Relaxed structures from a DFT study of these cases, among others:
- the reaction OH(surface) + HF(g) → F(surface) + H2O(g) on hydroxylated monoclinic HfO2(-111), with 2.3 terminal OH and 2.3 bridging OH per nm², after replacing 0.8 OH per nm² by F
- the reaction OH(surface) + 1/2 F2(g) → F(surface) + 1/2 O2(g) + 1/2 H2(g) on hydroxylated monoclinic HfO2(-111), with 2.3 terminal OH and 2.3 bridging OH per nm², after replacing 0.8 OH per nm² by F
- the reaction OH(surface) + HF(g) → F(surface) + H2O(g) on hydroxylated monoclinic HfO2(-111), with 2.3 terminal OH and 2.3 bridging OH per nm², after replacing 1.5 OH per nm² by F
- the reaction OH(surface) + 1/2 F2(g) → F(surface) + 1/2 O2(g) + 1/2 H2(g) on hydroxylated monoclinic HfO2(-111), with 2.3 terminal OH and 2.3 bridging OH per nm², after replacing 1.5 OH per nm² by F
- the reaction OH(surface) + HF(g) → F(surface) + H2O(g) on hydroxylated monoclinic HfO2(-111), with 2.3 terminal OH and 2.3 bridging OH per nm², after replacing 3.1 OH per nm² by F
- the reaction OH(surface) + 1/2 F2(g) → F(surface) + 1/2 O2(g) + 1/2 H2(g) on hydroxylated monoclinic HfO2(-111), with 2.3 terminal OH and 2.3 bridging OH per nm², after replacing 3.1 OH per nm² by F
- the removal of one surface atom as HfF4(g) on hydroxylated monoclinic HfO2(-111), with 2.3 terminal OH and 2.3 bridging OH per nm², after replacing 3.1 OH per nm² by F
- the reaction OH(surface) + HF(g) → F(surface) + H2O(g) on hydroxylated monoclinic HfO2(-111), with 2.3 terminal OH and 2.3 bridging OH per nm², after replacing 4.6 OH per nm² by F

They can include metastable forms and reference structures, such as a clean host or a free molecule. Learned potentials proposed many of the starting structures, and made any amorphous part.

The surface at one coverage (FH11Hf36O77), relaxed in r2SCAN+rVV10 with the first 45 atoms held:
125
Lattice="11.8704 0 0 -4.9449 11.0328 0 0 0 31" pbc="T T F"
H 5.751 0.775 2.004
H 0.148 4.439 2
H 6.411 8.122 2.001
O 6.536 0.742 2.556
O 0.933 4.409 2.553
O 7.196 8.091 2.554
H 7.313 2.317 2.789
H 1.708 5.995 2.787
H -3.897 9.674 2.787
O 7.827 3.063 3.194
O 2.221 6.74 3.193
O -3.384 10.418 3.194
O 10.59 0.437 3.717
O 4.985 4.115 3.717
O -0.62 7.793 3.717
O 4.18 0.523 3.891
O -1.425 4.201 3.891
O 4.84 7.878 3.891
O 1.743 1.992 4.309
Hf 9.5 2.307 4.263
O 8.008 5.67 4.308
Hf 3.895 5.984 4.263
O 2.403 9.348 4.307
Hf -1.71 9.662 4.263
Hf 6.26 0.164 4.485
O 8.253 0.694 4.528
Hf 3.756 2.563 4.468
Hf 0.655 3.841 4.484
O 2.648 4.372 4.528
Hf -1.849 6.241 4.467
Hf 6.92 7.519 4.484
O -2.957 8.05 4.527
Hf 4.416 9.918 4.467
Hf 0.508 0.409 4.787
Hf 6.774 4.087 4.787
Hf 1.168 7.764 4.787
O 5.817 2.115 5.188
O 0.213 5.793 5.187
O 6.478 9.47 5.187
O -0.555 2.245 5.378
O 5.71 5.923 5.378
O 0.105 9.6 5.378
O 8.502 3.201 5.729
O 2.897 6.879 5.728
O -2.708 10.556 5.728
O 3.699 2.78 6.431
O -1.898 6.428 6.438
O 4.369 10.139 6.433
O 6.617 0.153 6.785
O 1.014 3.854 6.812
O 7.282 7.515 6.805
O 6.464 3.985 6.944
O 0.852 7.641 6.943
O 0.206 0.299 6.953
Hf 5.503 1.986 7.28
Hf -0.101 5.649 7.302
Hf 6.141 9.337 7.278
O 4.874 7.771 7.541
Hf 0.382 9.633 7.542
O 4.225 0.409 7.567
Hf -0.271 2.297 7.616
O -1.383 4.089 7.599
Hf 5.978 5.968 7.596
O 9.642 1.674 7.723
O 4.012 5.364 7.704
Hf 2.91 7.189 7.739
O -1.603 9.02 7.691
Hf -2.684 10.88 7.728
Hf 8.519 3.496 7.769
Hf 8.359 0.123 7.981
Hf 2.755 3.794 8.005
Hf -2.84 7.435 7.967
O 1.778 1.805 8.323
O 2.408 9.165 8.313
O 8.009 5.462 8.361
O 7.246 1.963 8.49
O -3.987 9.319 8.537
O 1.63 5.65 8.579
O 4.535 2.965 8.824
O -1.065 6.601 8.88
O 5.214 10.28 8.868
O -0.234 2.619 9.636
O 5.992 6.342 9.623
O 0.332 9.876 9.573
O 3.253 7.264 9.85
O -2.377 10.902 9.861
O 8.822 3.55 9.972
O -3.198 7.349 10.043
O 3.048 11.004 10.037
O 2.399 3.649 10.096
Hf 1.476 1.704 10.487
Hf 7.705 5.363 10.501
Hf 2.146 9.073 10.46
Hf -3.631 9.3 10.597
O 5.62 1.334 10.719
Hf 7.631 1.914 10.799
Hf 4.505 3.147 10.779
Hf 2.064 5.7 10.764
Hf -1.114 6.923 10.831
Hf 5.175 10.574 10.822
O 0.881 7.515 10.87
O 0.289 0.066 10.99
O 6.511 3.738 10.99
O 0.102 5.156 11.137
O 6.357 8.72 11.112
Hf -0.603 10.832 11.052
O 4.102 5.112 11.178
Hf 4.885 7.137 11.206
O 9.681 1.48 11.269
Hf -1.285 3.537 11.269
O -2.365 5.444 11.501
O -1.743 8.948 11.485
O 3.923 9.093 11.54
O 3.279 1.614 11.577
O 0.529 2.638 12.095
O 1.071 10.038 12.103
O 6.584 6.234 12.185
O 3.012 6.731 12.455
H 1.591 10.773 12.515
O 7.342 1.362 12.723
H 6.422 5.533 12.824
H 2.571 7.474 12.881
H 0.435 2.295 12.987
F 10.043 3.354 13.131
H 8.109 1.457 13.297

The surface at one coverage (F2H10Hf36O76), relaxed in r2SCAN+rVV10 with the first 45 atoms held:
124
Lattice="11.8704 0 0 -4.9449 11.0328 0 0 0 31" pbc="T T F"
H 5.751 0.775 2.004
H 0.148 4.439 2
H 6.411 8.122 2.001
O 6.536 0.742 2.556
O 0.933 4.409 2.553
O 7.196 8.091 2.554
H 7.313 2.317 2.789
H 1.708 5.995 2.787
H -3.897 9.674 2.787
O 7.827 3.063 3.194
O 2.221 6.74 3.193
O -3.384 10.418 3.194
O 10.59 0.437 3.717
O 4.985 4.115 3.717
O -0.62 7.793 3.717
O 4.18 0.523 3.891
O -1.425 4.201 3.891
O 4.84 7.878 3.891
O 1.743 1.992 4.309
Hf 9.5 2.307 4.263
O 8.008 5.67 4.308
Hf 3.895 5.984 4.263
O 2.403 9.348 4.307
Hf -1.71 9.662 4.263
Hf 6.26 0.164 4.485
O 8.253 0.694 4.528
Hf 3.756 2.563 4.468
Hf 0.655 3.841 4.484
O 2.648 4.372 4.528
Hf -1.849 6.241 4.467
Hf 6.92 7.519 4.484
O -2.957 8.05 4.527
Hf 4.416 9.918 4.467
Hf 0.508 0.409 4.787
Hf 6.774 4.087 4.787
Hf 1.168 7.764 4.787
O 5.817 2.115 5.188
O 0.213 5.793 5.187
O 6.478 9.47 5.187
O -0.555 2.245 5.378
O 5.71 5.923 5.378
O 0.105 9.6 5.378
O 8.502 3.201 5.729
O 2.897 6.879 5.728
O -2.708 10.556 5.728
O 3.709 2.787 6.428
O -1.91 6.453 6.434
O 4.372 10.14 6.443
O 6.624 0.145 6.803
O 1.008 3.841 6.776
O 7.286 7.525 6.803
O 6.471 3.978 6.94
O 0.863 7.662 6.947
O 0.2 0.29 6.95
Hf 5.497 1.976 7.293
Hf -0.113 5.656 7.284
Hf 6.154 9.337 7.3
Hf -0.27 2.284 7.538
Hf 5.998 5.967 7.542
O 4.222 0.416 7.558
O -1.39 4.085 7.587
O 4.879 7.772 7.561
Hf 0.377 9.643 7.598
O 9.631 1.66 7.714
O 4.036 5.372 7.707
O -1.598 9.035 7.69
Hf -2.689 10.868 7.736
Hf 8.511 3.483 7.753
Hf 2.904 7.188 7.753
Hf 8.355 0.101 8.009
Hf 2.761 3.811 7.968
Hf -2.849 7.47 8.01
O 1.772 1.824 8.309
O 8.027 5.459 8.349
O 2.418 9.154 8.37
O 7.229 1.946 8.523
O 1.633 5.643 8.501
O -3.969 9.319 8.575
O 4.551 2.992 8.837
O -1.075 6.643 8.834
O 5.188 10.252 8.897
O -0.257 2.586 9.555
O 6.043 6.366 9.567
O 0.371 9.936 9.623
O -2.335 10.953 9.834
O 8.8 3.52 9.918
O 3.22 7.219 9.916
O 2.44 3.689 10.059
O -3.22 7.31 10.113
O 3.075 11.017 10.112
Hf 1.499 1.716 10.454
Hf 7.764 5.365 10.49
Hf 2.095 9.052 10.516
O 0.02 5.029 10.746
O 0.241 0.143 10.818
O 5.563 1.386 10.822
Hf 7.57 1.917 10.809
Hf 4.501 3.222 10.796
Hf 2.012 5.618 10.791
Hf -1.099 6.83 10.79
Hf -3.52 9.378 10.754
Hf 5.175 10.579 10.846
Hf -1.257 3.45 11.036
O 6.515 3.777 10.998
O 0.921 7.422 11.003
Hf 5.021 7.174 11.055
O 6.407 8.793 11.145
O -1.498 8.792 11.158
Hf -0.716 10.83 11.189
O 9.682 1.55 11.366
O 4.096 5.283 11.374
O 3.932 9.015 11.544
O 3.244 1.763 11.565
O -2.338 5.295 11.574
O 0.428 2.665 12.102
O 6.634 6.262 12.14
O 1.047 10.035 12.15
O -2.59 10.419 12.435
H 0.95 3.365 12.537
H 1.563 10.709 12.624
F 7.384 1.49 12.719
F 1.786 5.067 12.674
H 6.383 5.537 12.723
H 1.921 0.125 12.875

The surface at one coverage (F4H8Hf36O74), relaxed in r2SCAN+rVV10 with the first 45 atoms held:
122
Lattice="11.8704 0 0 -4.9449 11.0328 0 0 0 31" pbc="T T F"
H 5.751 0.775 2.004
H 0.148 4.439 2
H 6.411 8.122 2.001
O 6.536 0.742 2.556
O 0.933 4.409 2.553
O 7.196 8.091 2.554
H 7.313 2.317 2.789
H 1.708 5.995 2.787
H -3.897 9.674 2.787
O 7.827 3.063 3.194
O 2.221 6.74 3.193
O -3.384 10.418 3.194
O 10.59 0.437 3.717
O 4.985 4.115 3.717
O -0.62 7.793 3.717
O 4.18 0.523 3.891
O -1.425 4.201 3.891
O 4.84 7.878 3.891
O 1.743 1.992 4.309
Hf 9.5 2.307 4.263
O 8.008 5.67 4.308
Hf 3.895 5.984 4.263
O 2.403 9.348 4.307
Hf -1.71 9.662 4.263
Hf 6.26 0.164 4.485
O 8.253 0.694 4.528
Hf 3.756 2.563 4.468
Hf 0.655 3.841 4.484
O 2.648 4.372 4.528
Hf -1.849 6.241 4.467
Hf 6.92 7.519 4.484
O -2.957 8.05 4.527
Hf 4.416 9.918 4.467
Hf 0.508 0.409 4.787
Hf 6.774 4.087 4.787
Hf 1.168 7.764 4.787
O 5.817 2.115 5.188
O 0.213 5.793 5.187
O 6.478 9.47 5.187
O -0.555 2.245 5.378
O 5.71 5.923 5.378
O 0.105 9.6 5.378
O 8.502 3.201 5.729
O 2.897 6.879 5.728
O -2.708 10.556 5.728
O 3.706 2.771 6.424
O -1.895 6.465 6.442
O 4.368 10.134 6.432
O 6.62 0.148 6.79
O 1.012 3.858 6.783
O 7.286 7.517 6.827
O 0.192 0.289 6.944
O 6.469 3.988 6.948
O 0.865 7.655 6.951
Hf 5.505 1.976 7.29
Hf -0.125 5.662 7.278
Hf 6.158 9.339 7.295
Hf -0.269 2.291 7.545
O -1.395 4.09 7.544
O 4.221 0.412 7.551
Hf 5.987 5.969 7.619
O 4.883 7.768 7.556
Hf 0.377 9.644 7.583
O 9.647 1.671 7.738
O 4.008 5.372 7.712
Hf 2.931 7.216 7.747
O -1.589 9.02 7.706
Hf -2.692 10.863 7.736
Hf 8.509 3.496 7.753
Hf 2.769 3.78 7.946
Hf 8.355 0.115 7.987
Hf -2.847 7.461 8.021
O 1.756 1.803 8.297
O 8.039 5.468 8.353
O 2.409 9.171 8.355
O 7.232 1.961 8.498
O 1.632 5.655 8.536
O -3.969 9.316 8.564
O 4.543 2.984 8.827
O -1.055 6.582 8.893
O 5.156 10.236 8.861
O -0.206 2.747 9.553
O 5.989 6.27 9.644
O 0.358 9.945 9.613
O -2.319 10.935 9.829
O 8.814 3.521 9.918
O 3.255 7.263 9.92
O 2.397 3.647 10.016
O 8.02 0.034 10.071
O -3.206 7.343 10.104
Hf 1.514 1.698 10.464
Hf 7.735 5.369 10.478
Hf 2.113 9.078 10.502
O 0.199 0.153 10.607
Hf 2.033 5.643 10.591
Hf -3.563 9.377 10.727
O 5.578 1.378 10.784
Hf 7.566 1.94 10.807
Hf 4.486 3.231 10.79
Hf -1.083 6.865 10.849
Hf 5.157 10.618 10.802
O 6.498 3.777 10.982
O 0.948 7.442 10.969
Hf -1.249 3.467 11.057
O 0.143 5.067 11.117
Hf -0.682 10.843 11.143
O 6.384 8.836 11.184
Hf 4.973 7.24 11.299
O -1.526 8.813 11.287
O 9.696 1.585 11.381
O 3.892 5.196 11.365
O 3.274 1.739 11.54
O -2.316 5.312 11.531
O 3.908 9.12 11.492
F 6.795 6.302 12.048
O 0.392 2.546 12.107
O 1.048 10.046 12.135
F -2.874 10.564 12.304
H 1.571 10.707 12.621
F 7.388 1.455 12.699
H 0.268 1.913 12.821
F 4.54 7.108 13.156

The surface at one coverage (F6H6Hf36O72), relaxed in r2SCAN+rVV10 with the first 45 atoms held:
120
Lattice="11.8704 0 0 -4.9449 11.0328 0 0 0 31" pbc="T T F"
H 5.751 0.775 2.004
H 0.148 4.439 2
H 6.411 8.122 2.001
O 6.536 0.742 2.556
O 0.933 4.409 2.553
O 7.196 8.091 2.554
H 7.313 2.317 2.789
H 1.708 5.995 2.787
H -3.897 9.674 2.787
O 7.827 3.063 3.194
O 2.221 6.74 3.193
O -3.384 10.418 3.194
O 10.59 0.437 3.717
O 4.985 4.115 3.717
O -0.62 7.793 3.717
O 4.18 0.523 3.891
O -1.425 4.201 3.891
O 4.84 7.878 3.891
O 1.743 1.992 4.309
Hf 9.5 2.307 4.263
O 8.008 5.67 4.308
Hf 3.895 5.984 4.263
O 2.403 9.348 4.307
Hf -1.71 9.662 4.263
Hf 6.26 0.164 4.485
O 8.253 0.694 4.528
Hf 3.756 2.563 4.468
Hf 0.655 3.841 4.484
O 2.648 4.372 4.528
Hf -1.849 6.241 4.467
Hf 6.92 7.519 4.484
O -2.957 8.05 4.527
Hf 4.416 9.918 4.467
Hf 0.508 0.409 4.787
Hf 6.774 4.087 4.787
Hf 1.168 7.764 4.787
O 5.817 2.115 5.188
O 0.213 5.793 5.187
O 6.478 9.47 5.187
O -0.555 2.245 5.378
O 5.71 5.923 5.378
O 0.105 9.6 5.378
O 8.502 3.201 5.729
O 2.897 6.879 5.728
O -2.708 10.556 5.728
O 3.717 2.809 6.431
O -1.888 6.487 6.431
O 4.377 10.164 6.431
O 6.633 0.17 6.799
O 1.027 3.848 6.799
O 7.293 7.525 6.799
O 0.203 0.307 6.954
O 6.468 3.985 6.955
O 0.863 7.662 6.954
Hf 5.5 1.982 7.283
Hf -0.105 5.659 7.283
Hf 6.16 9.337 7.283
O 4.21 0.412 7.475
O -1.395 4.089 7.475
O 4.871 7.767 7.475
Hf -0.278 2.308 7.581
Hf 5.987 5.986 7.581
Hf 0.382 9.663 7.581
Hf 8.518 3.524 7.741
Hf 2.913 7.201 7.741
Hf -2.693 10.879 7.741
O 9.644 1.677 7.759
O 4.039 5.355 7.759
O -1.566 9.032 7.759
Hf 8.363 0.115 7.999
Hf 2.758 3.793 7.999
Hf -2.847 7.47 7.999
O 1.751 1.822 8.348
O 8.016 5.5 8.348
O 2.411 9.177 8.348
O 7.245 1.968 8.546
O 1.639 5.645 8.546
O -3.966 9.323 8.546
O 4.486 2.84 8.858
O -1.119 6.518 8.858
O 5.147 10.195 8.858
O -0.219 2.814 9.597
O 6.046 6.491 9.597
O 0.441 10.169 9.598
O 8.934 3.591 9.83
O 3.329 7.269 9.83
O -2.276 10.946 9.83
O 8.034 0.03 10.104
O 2.429 3.708 10.104
O -3.176 7.385 10.104
O 0.226 0.16 10.541
Hf 1.513 1.728 10.474
O 6.491 3.838 10.54
Hf 7.778 5.406 10.474
O 0.886 7.516 10.54
Hf 2.173 9.083 10.474
Hf 7.661 2.041 10.727
Hf 2.055 5.719 10.727
Hf -3.55 9.397 10.727
Hf 4.541 3.231 10.791
Hf -1.064 6.908 10.79
Hf 5.201 10.586 10.791
Hf -1.316 3.494 11.139
Hf 4.949 7.172 11.139
Hf -0.656 10.849 11.139
O 5.767 1.464 11.231
O 0.162 5.141 11.23
O 6.427 8.819 11.231
O 9.739 1.512 11.289
O 4.134 5.19 11.289
O -1.471 8.867 11.289
O 3.305 1.707 11.498
O -2.3 5.384 11.498
O 3.966 9.062 11.498
F 0.382 2.541 12.066
F 6.648 6.218 12.066
F 1.042 9.896 12.066
F 8.297 3.196 12.314
F 2.692 6.874 12.314
F -2.912 10.552 12.313
